{"formula": "rutile GeO2", "case": "point defect Tc_Ge, charge 0, spin 3/2, about D2h symmetry, nucleus: O with 3 Ge at 1.88 to 1.91 Å, 3.93 Å from the atom with the most spin, mean of 8 alike", "xc": "HSE06 hybrid DFT", "principal component of A(¹⁷O) with the smallest absolute value [MHz]": -0.39, "oxygen-17 hyperfine interaction tensor eigenvalue with the middle absolute value [MHz]": -0.42, "¹⁷O A-tensor eigenvalue of largest magnitude [MHz]": -1.17, "core contribution to the ¹⁷O Fermi contact term [MHz]": 0.08}
{"formula": "amorphous In-Ga-Zn-O (In:Ga:Zn = 1:4:1)", "case": "O atom (neighbours Ga at 1.83 Å (which has 4 O), Ga at 1.90 Å (4 O), Zn at 2.00 Å (4 O); 2.4 Å from the defect) at an O vacancy (charge +2; the missing O was bonded to 2 Ga and 1 Zn; nearest metals Ga at 2.3 Å, Zn at 2.4 Å, Ga at 2.6 Å, Ga at 3.5 Å and Ga at 3.6 Å)", "xc": "r²SCAN with a full core hole", "remark": "such values missed their lab check; a learned potential made the glass", "shift in the O K-edge absorption threshold with respect to the same atom without the defect [eV]": 0.13, "E_centroid(with defect) − E_centroid(without defect) for the same atom's O K-edge absorption [eV]": -0.21}